Calculated properties

At the r2SCAN+rVV10 level, the band of the C-C stretch of CH3 bonded to C (mixed with the rock of CH3 bonded to C; the higher in wavenumber of 2 such; 2 modes per cell) at the reacting site after the step O-H* + O-Hf(NEtMe)3* → (O)2Hf(NEtMe)2* + HNEtMe (earlier: Hf(NEtMe)4 binds at O-H and loses NEtMe as HNEtMe) on amorphous SiO2 with 4.1 OH/nm² (slab model with a cell area of 1.5 nm²) (remark: one small patch, and a learned potential made the glass; the product may have lower forms) shows a mean length of the stretching bonds of 1.524 Å, a Cartesian force constant between the bond's two atoms (along the bond) of 17.7 eV/Å² and a share of the named motion in the band of 32 %.